When Pb substituting for Al (next to 3 P and 1 Sb) in Al2PSb (Pmm2) (1 in 12) is calculated with PBE0 (remark: doubtful), the total spin magnetic moment of the cell is 0.000 μB and the maximum local spin moment is 0.000 μB.
When the C_{N} defect in InN (site fraction 1/18) is calculated with DFT-PBE (remark: doubtful), the total spin magnetic moment of the cell is 0.399 μB and the maximum local spin moment is 0.089 μB.